Computed values

We ran r2SCAN + T-matrix on a Ni atom occupying an Al lattice site (Ni_Al) in AlN (-2 charge state with 1 unpaired e⁻) (remark: not checked against measurements; the defect's scattering is probably a little low; a charged defect's resonance can depend on the cell's size; leaves out scattering by the defect's spin or reorientation) and found that its lowest-lying phonon scattering resonance frequency, phase-shift derived, sharp or broad is 3.0 THz.

We ran PBEsol (partly with r2SCAN force constants) + T-matrix on F on a lattice site (F_C) in C (Fd-3m) (charge state q = 0, spin S = 1/2) (remark: not checked against measurements; leaves out scattering by the defect's spin or reorientation; from a small supercell, whose images affect the defect strongly) and found that its lowest-lying phonon scattering resonance frequency, phase-shift derived, sharp or broad is 8.2 THz.